Simulation summary

CaPdSn2 (P21/m, monoclinic) / r2SCAN meta-GGA / reflectivity (450 nm): 48 % / reflectivity (550 nm): 48 % / reflectivity (633 nm): 48 % / reflectivity (650 nm): 48 %